Pb₂Zn₃S₂Te₃ in R3m by PET-OMat-S (machine-learned potential) => volume 31.7 Å^3/atom
ZrNi2Cu3 in P6/mmm by PET-OMat-S (machine-learned potential) => volume 13.4 Å^3/atom
CoNi3Cu2Sn2 in Fmmm by HSE => volume 12.9 Å^3/atom
HfCl₂Br₂ in P2/c by rVV10 => volume 29.8 Å^3/atom